Computed values

According to ωB97M-V/SMD//B3LYP-D4, the wet-chemical oxidation of the Ge-Ge bond in a GeF3-GeH3 cluster representing germanium by aqueous PAA (peracetic acid) (explicit solvation by 3 extra H2O, etchant conc. 1 M, nonconcerted oxidation, alternate mechanism to the lowest found) (remark: this method missed its lab check; ωB97M-V's barriers for Ge and SiGe are far above those from measured etch rates) has a Gibbs free energy barrier at 25 °C (largest rise from the reactants or any preceding minimum) of 82.4 kJ mol⁻¹.

According to DD-PBE0 on HSE06 geometries, an oxygen divacancy (V(O)–V(O)) in monoclinic HZO (Pc, monoclinic) (polar orthorhombic phase, Hf and Zr in alternate (001) planes, charge +1, spin 1/2, on the O site with 1 Hf and 2 Zr at a mean 2.11 Å and the O site with 2 Hf and 2 Zr at a mean 2.19 Å, about C1 symmetry, nucleus: O with 2 Zr at 2.11 to 2.24 Å and 2 Hf at 2.20 to 2.24 Å, 4.54 Å from the atom with the most spin) has an isotropic hyperfine interaction with the oxygen-17 nucleus of -8.56 MHz, an anisotropic part b of the ¹⁷O hyperfine interaction (A∥ = a_iso + 2b) of -3.82 MHz, a quadrupolar coupling constant χ of oxygen-17 of -0.69 MHz and a spin-up minus spin-down electron count in the atom's Voronoi cell of 0.055 electrons.

According to rev-vdW-DF2, EtOH adsorbed on bare Pt(111) (coverage 0.94 per nm², intact) has a d_min(O_ads-Pt_surf) of 2.33 Å.

According to r2SCAN+rVV10, SF6 on clean C54-TiSi2(001) (coverage 0.64 per nm², reacted: split into SF3 (on Si) and 3 × F (on Ti), 3 S-F bonds opened) (remark: the thin slab distorts; the surface is metastable, as it has a lower form) has a d_min(S_ads-Si_surf) of 2.52 Å and a d_min(F_ads-Ti_surf) of 1.79 Å.

According to HSE06 hybrid DFT, an As-for-Ti substitution (As(Ti)) in rutile (titanium dioxide) (remark: the host's gap is unsure; this method missed its lab check) has a (+1/-1) transition level above the valence band of 2.87 eV and a (+1/-1) transition level below the conduction band of 0.54 eV.

At the r2SCAN meta-GGA level, W on Ga's site in zinc-blende GaP (F-43m) (in its lowest form at each charge) (remark: not checked against measurements) shows a relaxation volume in charge state 0 of 2.5 Å3, a lowest (most negative or least positive) strain derivative of the formation energy among defect orientations, (001) biaxial tension, q = 0 of -25 meV/%, a maximum dE_f/dε over defect orientations for biaxial tensile strain in the (001) plane, charge state 0 of 4 meV/%, a strain derivative of the defect formation energy for uniaxial stress along [110] (tensile strain positive), charge state 0, minimum over defect orientations of -12 meV/% and a maximum ∂E_form/∂ε over orientations, uniaxial tension along [110] with lateral relaxation, charge state 0 of 2 meV/%.

At the HSE06 (relaxed in HSE06) level, (O2)_i in amorphous In–Ga–Zn–O (In:Ga:Zn = 2:1:2) (located by a void, where at net charge 0 it sits as triplet molecular O2, one end forming a 2.45 Å Zn–O bond and the other O free of metal bonds) (remark: a learned potential made the glass; not checked against measurements, and a related check on crystals missed; one site in one model; includes a lasting rearrangement of the glass) shows an effective Hubbard correlation energy U of the defect of 0.41 eV.

At the transition-state theory on rev-vdW-DF2//r2SCAN+rVV10 level, the reaction Mo(PhEt)2 → C16H19Mo* + H* (by C-H scission; Mo(PhEt)2 = bis(ethylbenzene)molybdenum) at a full inhibitor layer of pyridine (bound by pyridine → C5H4N* + ½ H2; 4.7 per nm²), less one molecule per cell, on bare W(110) (1.48 nm² cell, gas at 10 Pa) (remark: not checked against measurements; a spectator ligand has slipped on or left its metal; other bonds change too; the inhibitors move aside, over an unknown barrier; with estimated vibrations) shows an activation energy of the reaction from the adsorbed state, from the local Arrhenius slope at 250 °C of 0.95 eV, a log k (base 10, k in s⁻¹) for the surface reaction from the adsorbed state at 250 °C of 2.5 and a decadic logarithm of the reverse reaction rate constant, k in s⁻¹, at 250 °C of 5.7.